First-principles data

C dangling bond (backed by three Si) with added OH near the interface of SiO2 on the polar faces of 4H-SiC, 0.9 Å into the 4H-SiC from interface 2, the C face, (000-1), of 4H-SiC against SiO2 / r2SCAN (remark: one site in one model; shallow levels aren't counted; a lower structure may be missing) / thermodynamically stable charge state over the entire 4H-SiC band gap: 0.00 e